Calculated properties

Calculations on BaSi2 [P-3m1] (on the lattice of CaSi2) with LDA yield a density of states within about 0.2 eV of the Fermi level of 0.342 states/eV per atom and a mean Fermi velocity of 5.823 10⁵ m/s. With r2SCAN+rVV10, we obtain for tetragonal ScTiPd<sub>2</sub> [P4/mmm] a density of states within about 0.2 eV of the Fermi level of 1.086 states/eV per atom and a mean Fermi velocity of 3.451 10⁵ m/s. Calculations on orthorhombic ordered Mo<sub>0.25</sub>W<sub>0.75</sub> [Immm] (-2% biaxial strain in the (010) plane) with r2SCAN+SOC yield a density of states within about 0.2 eV of the Fermi level of 0.425 states/eV per atom, a mean Fermi velocity of 7.418 10⁵ m/s, an energy relative to the unstrained cell of 23.64 meV/atom and a mean in-plane stress, positive in tension of -12.19 GPa. Calculations on tetragonal Bi<sub>2</sub>O<sub>2</sub>Te [I4/mmm] (+0.8% biaxial strain in the (110) plane) with MN12-L yield a density of states within about 0.2 eV of the Fermi level of 0.043 states/eV per atom. Calculations on rhombohedral ordered Sn<sub>2.5</sub>Si<sub>1.5</sub>Pb [R3m] with optB88-vdW yield a density of states within about 0.2 eV of the Fermi level of 0.338 states/eV per atom. Calculations on orthorhombic YScB<sub>4</sub> [Immm] with r²SCAN yield a density of states within about 0.2 eV of the Fermi level of 0.295 states/eV per atom, a Drude plasma energy (mean over directions) of 5.176 eV and a resistivity times mean free path, ρλ (mean over directions) of 11.76 10⁻¹⁶ Ω m². Calculations on tetragonal Re<sub>2</sub>CoZn [P4mm] (on the lattice of Mn2CoZn) with WC yield a density of states within about 0.2 eV of the Fermi level of 0.887 states/eV per atom and a mean Fermi velocity of 2.499 10⁵ m/s. Calculations on ScTiIr2 [Cmmm] with PBEsol yield a density of states within about 0.2 eV of the Fermi level of 0.581 states/eV per atom, a mean Fermi velocity of 4.696 10⁵ m/s, a shear modulus (Hill average) of 85.80 GPa, a Young's modulus (Hill average) of 226.8 GPa, a Drude plasma energy (mean over directions) of 5.202 eV and a resistivity times mean free path, ρλ (mean over directions) of 10.10 10⁻¹⁶ Ω m². Calculations on tetragonal Zr<sub>4</sub>FePd [P4/mmm] with WC yield a density of states within about 0.2 eV of the Fermi level of 1.054 states/eV per atom, a spin polarisation near the Fermi level of -8.89 % and a largest spin moment on one atom of 1.092 μB. With OFR2, we obtain for tetragonal Ti<sub>2</sub>Li [I4/mmm] (on the lattice of Ti2Ag) a density of states within about 0.2 eV of the Fermi level of 0.676 states/eV per atom and a mean Fermi velocity of 3.255 10⁵ m/s. Calculations on tetragonal CaPdNiP<sub>2</sub> [I-4m2] (+1.2% uniaxial strain along [001]) with PBEsol yield a density of states within about 0.2 eV of the Fermi level of 0.432 states/eV per atom, an energy relative to the unstrained cell of 1.201 meV/atom and a uniaxial stress, positive in tension of 1.996 GPa. With mBEEF, we obtain for hexagonal Ti<sub>2</sub>WCu<sub>6</sub> [P6/mmm] a density of states within about 0.2 eV of the Fermi level of 0.362 states/eV per atom. Calculations on tetragonal RhB [I4<sub>1</sub>md] with PBEsol yield a density of states within about 0.2 eV of the Fermi level of 0.343 states/eV per atom, a mean Fermi velocity of 3.161 10⁵ m/s, a Drude plasma energy (mean over directions) of 3.547 eV, a Drude plasma energy (in the basal plane) of 3.305 eV, a Drude plasma energy (along c) of 3.988 eV and a resistivity times mean free path, ρλ (mean over directions) of 18.37 10⁻¹⁶ Ω m². Calculations on tetragonal Nb<sub>2</sub>Ni [I4/mcm] (+2.4% biaxial strain in the (100) plane) with PBEsol yield a density of states within about 0.2 eV of the Fermi level of 1.171 states/eV per atom, an energy relative to the unstrained cell of 14.06 meV/atom and a mean in-plane stress, positive in tension of 6.144 GPa. Calculations on orthorhombic Al<sub>2</sub>Ir [Pmmm] with HSE12s yield a density of states within about 0.2 eV of the Fermi level of 0.241 states/eV per atom. Calculations on orthorhombic MoGeSi [Imm2] (on the lattice of TiGeSi) with BEEF-vdW yield a density of states within about 0.2 eV of the Fermi level of 0.376 states/eV per atom and a mean Fermi velocity of 4.502 10⁵ m/s. Calculations on tetragonal AgInSn<sub>2</sub> [P4/mmm] with PBEsol yield a density of states within about 0.2 eV of the Fermi level of 0.392 states/eV per atom and a mean Fermi velocity of 9.559 10⁵ m/s. With PBEsol, we obtain for tetragonal Sc<sub>4</sub>La [I4/m] a density of states within about 0.2 eV of the Fermi level of 1.704 states/eV per atom, a shear modulus (Hill average) of 21.71 GPa, a Young's modulus (Hill average) of 56.55 GPa, an elastic constant C11 of 72.31 GPa, an elastic constant C12 of 30.99 GPa and an elastic constant C13 of 41.03 GPa. With WC, we obtain for cubic HfPtCuIn [F-43m] a density of states within about 0.2 eV of the Fermi level of 0.372 states/eV per atom and a mean Fermi velocity of 4.695 10⁵ m/s. With HSE06, we obtain for cubic NbRh<sub>3</sub> [Pm-3m] a density of states within about 0.2 eV of the Fermi level of 0.366 states/eV per atom and a mean Fermi velocity of 7.035 10⁵ m/s. Calculations on orthorhombic ordered Sn<sub>0.5</sub>Ge<sub>2.5</sub>Pb [Cmm2] with rVV10 yield a density of states within about 0.2 eV of the Fermi level of 0.206 states/eV per atom. With r²SCAN, we obtain for orthorhombic ZrRuGa [Imma] a density of states within about 0.2 eV of the Fermi level of 0.963 states/eV per atom, a Drude plasma energy (mean over directions) of 3.831 eV and a resistivity times mean free path, ρλ (mean over directions) of 11.26 10⁻¹⁶ Ω m². With LDA, we obtain for orthorhombic AuCu<sub>3</sub> [Pmm2] (on the lattice of AuAg3) a density of states within about 0.2 eV of the Fermi level of 0.310 states/eV per atom and a mean Fermi velocity of 9.266 10⁵ m/s. Calculations on orthorhombic V<sub>4</sub>Pd [Fmmm] with rev-vdW-DF2 yield a density of states within about 0.2 eV of the Fermi level of 1.214 states/eV per atom. With OFR2, we obtain for C40 VSi<sub>2</sub> (+1.2% uniaxial strain along [11-20]) a density of states within about 0.2 eV of the Fermi level of 0.559 states/eV per atom, an energy relative to the unstrained cell of 1.840 meV/atom and a uniaxial stress, positive in tension of 4.291 GPa. Calculations on hcp Ga [P6<sub>3</sub>/mmc] with HISS yield a density of states within about 0.2 eV of the Fermi level of 0.351 states/eV per atom and a mean Fermi velocity of 18.04 10⁵ m/s. Calculations on rhombohedral Y<sub>2</sub>RuCo<sub>3</sub> [R-3m] with PBEsol yield a density of states within about 0.2 eV of the Fermi level of 1.174 states/eV per atom, a spin polarisation near the Fermi level of -34.29 %, a shear modulus (Hill average) of 41.50 GPa, a Young's modulus (Hill average) of 113.3 GPa, an elastic constant C11 of 194.3 GPa and an elastic constant C12 of 107.2 GPa. Calculations on NbWS3Se [P3m1] with HSE06+D3(BJ) yield a density of states within about 0.2 eV of the Fermi level of 0.351 states/eV per atom, a shear modulus (Hill average) of 47.52 GPa, a Young's modulus (Hill average) of 117.0 GPa, an elastic constant C11 of 237.7 GPa, an elastic constant C12 of 57.98 GPa and an elastic constant C13 of 10.97 GPa. With vdW-DF-cx, we obtain for cubic Y<sub>2</sub>IrRh [Fm-3m] a density of states within about 0.2 eV of the Fermi level of 0.431 states/eV per atom and a mean Fermi velocity of 4.585 10⁵ m/s. With LDA, we obtain for tetragonal HfZrMoGa [P4mm] a density of states within about 0.2 eV of the Fermi level of 0.603 states/eV per atom and a mean Fermi velocity of 4.047 10⁵ m/s. Calculations on LaCoP [I41md] (-0.8% biaxial strain in the (001) plane) with HSE06 yield a density of states within about 0.2 eV of the Fermi level of 0.482 states/eV per atom, an energy relative to the unstrained cell of 1.679 meV/atom and a mean in-plane stress, positive in tension of -1.659 GPa. Calculations on tetragonal NbIrCo<sub>2</sub> [P4/mmm] (-1.6% biaxial strain in the (110) plane) with r²SCAN yield a density of states within about 0.2 eV of the Fermi level of 0.653 states/eV per atom, a mean Fermi velocity of 3.572 10⁵ m/s, a Drude plasma energy (mean over directions) of 4.767 eV, a resistivity times mean free path, ρλ (mean over directions) of 10.53 10⁻¹⁶ Ω m², an energy relative to the unstrained cell of 12.20 meV/atom and a mean in-plane stress, positive in tension of -9.671 GPa.